According to ωB97M-V/C-PCM//B3LYP-D4, Sn–O bond cleavage in Sn(OH)3-OSn(OH)3 (a cluster model of SnO2) by F⁻ in aqueous solution (3 additional explicit water molecules, 1 M etchant, pathway in which the metal first binds the incoming group) (remark: this method missed its lab check; includes the metal's uptake of water; the metal may hold too few waters; forms with a further bridge, which can be much lower, were left out) has a G_rel of the reactant complex (RC) at 25 °C, with the infinitely separated reactants set to zero of -91.1 kJ mol⁻¹, a relative Gibbs free energy of TS1 (Sn-F bond forming and 2 H transfers, 25 °C, separated reactants set to zero) of -48.5 kJ mol⁻¹, a G_rel of the intermediate after coordination of a new non-water ligand to the metal and before bond cleavage (25 °C, reference: separated reactants) of -72.3 kJ mol⁻¹, a G_rel(TS2) at 25 °C (Sn–O bond rupture, isolated reactants = 0) of -71.8 kJ mol⁻¹ and a Gibbs energy ΔG of the post-reactive complex relative to the reactants at infinite separation (25 °C) of -94.9 kJ mol⁻¹.

At the a collision-limit estimate on ωB97M-V//PBE0-D3(BJ) level, the gas-phase reaction InCp → In + Cp (remark: not checked against measurements; spin-orbit coupling is treated only roughly) shows a log10(k∞,max/s⁻¹) at 200 °C of -16.6, a log10(k∞,max/s⁻¹) at 300 °C of -10.7 and a log10(k∞,max/s⁻¹) at 400 °C of -6.6.

According to r2SCAN+rVV10, the etch step SF4(g) → F (on 1 Al) + SF3 (near the surface, with no covalent bond to it), where the SF3 is held as a cation (SF4 breaking its S-F bond) on bare α-Al2O3(0001) (1.37 nm² cell) has a highest occupied orbital energy of the initial slab on the absolute vacuum scale of -6.70 eV, a LUMO level of the slab before the etch step (E_vac = 0) of -1.34 eV and an outward dipole moment of the cell at the TS relative to the unreacted surface of -0.05 e Å.

According to r2SCAN+rVV10, Pd 4-atom cluster supported on TiN(111) with a complete NH layer occupying the next layer of N sites (lowest-lying isomer found, unreacted with the support) (remark: this method missed its lab check; an idealized termination) has an energy per atom to break the cluster up completely into isolated adatoms on the surface of 0.92 eV, an E_detach (one atom to an isolated adatom) of 1.77 eV, an E_b/n relative to isolated gas-phase atoms (positive = bound) of 2.42 eV and a fragmentation energy into adsorbed clusters of 2 and 2 atoms of 2.63 eV.